Calculated properties

| Compound | Symmetry | Theory | Result |
|---|---|---|---|
| Li2NiMn2AlO8 | P212121 | PBEsol+DMFT at 600 K, paramagnetic | largest instantaneous local moment along one axis by DMFT 3.17 μB; paramagnet's largest lasting local moment along one axis by DMFT 3.00 μB; gap of the paramagnet by DMFT 0.5 eV |
| Cr$_{2}$La$_{2}$O$_{5}$ | P4$_{2}$/m | r²SCAN+U | density 6.10 g/cm³; energy above competing phases 139 meV/atom |